aqueous-phase reaction between SiCl₄ and HF forming HCl and SiFCl₃, in pure water, 1 M undissociated molecules, continuum solvation only
functional: ωB97M-V/SMD//B3LYP-D4
remark: checked against only a few measurements; the continuum hydrates HF too weakly
free energy of reaction ΔGr (T = 25 °C): -41.9 kJ/mol
change in electronic energy on reaction: -37.1 kJ/mol

amorphous In-Ga-Zn oxide (In:Ga:Zn = 5:1:6), O atom (bonded to 3 In and 1 Zn; 2.58 Å from the defect) at an O vacancy holding two H (charge +2; as one H on metal and a hydroxyl; the missing O was bonded to 1 In, 1 Ga and 1 Zn; nearest metals Zn at 1.7 Å, Ga at 2.0 Å, In at 2.8 Å, Zn at 3.3 Å and Zn at 3.3 Å)
functional: LAK on r2SCAN geometries
remark: such values missed their lab check; a learned potential made the glass; the sign means little, as η is near 1
¹⁷O QCC (C_Q): 1.09 MHz

Ta(CH₃O)₂* → Ta(CH₃O)* + CH₃O* on Si-terminated TaSi₂(101̄2)
functional: r2SCAN+rVV10//rev-vdW-DF2
remark: the same calculation in rev-vdW-DF2 missed its lab check
Ea from the adsorbed reactant: 0.15 eV

CNH₂* → NH₂* + C* on Si-terminated CoSi₂(111)
functional: optB88-vdW//rev-vdW-DF2
remark: the same calculation in rev-vdW-DF2 missed its lab check
Ea from the adsorbed reactant: 1.51 eV